{"formula": "amorphous InGaZnO4 cooled from the melt at 270 K/ps", "case": "Zn atom (bonded to 5 O at 1.98 to 2.43 Å), no defects, quench #8", "xc": "r2SCAN with semicore states", "remark": "such values missed their lab check; a learned potential made the glass", "nuclear quadrupole coupling constant C_Q of ⁶⁷Zn [MHz]": 23.4}